Computed values

r²SCAN run on Ca3AlP3 [Pnma] finished: enthalpy of formation = -1.3 eV atom⁻¹
r²SCAN run on CeAuSn [#194] finished: enthalpy of formation = -0.9 eV atom⁻¹
r²SCAN run on Mg5Rh4Pd [#123] finished: enthalpy of formation = -0.5 eV atom⁻¹
r²SCAN run on La5IrIn [#123] finished: enthalpy of formation = -0.5 eV atom⁻¹
r²SCAN run on TlRe6Se8Cl3 [#2] finished: enthalpy of formation = -0.7 eV atom⁻¹
r²SCAN run on BaTa2F11 [#72] finished: enthalpy of formation = -3.6 eV atom⁻¹
r²SCAN run on Sc4SnC2Se [P-6m2] finished: enthalpy of formation = -1.1 eV atom⁻¹
r²SCAN+rVV10 run on TlHgPF6 [#8] finished: enthalpy of formation = -2.4 eV atom⁻¹